Simulation summary

Within r2SCAN+rVV10, RbCuMnSe₂ (#119) is found to have a modulus of rigidity of 21 GPa and an E-modulus of 53 GPa.
A (111) slab of TbFe₈Al₄ (#139) was studied in r²SCAN, where its surface formation energy equals 1.99 J m⁻².
Ga₂GeO₅ (#62) was studied in r²SCAN, where its bulk modulus K equals 146 GPa.
Within r2SCAN+U+rVV10, MnO₂ (#87) is found to have a calculated E_g of 1.89 eV. Experimentally, MnO2 (I4/m) has a band gap of 1.3 eV (α).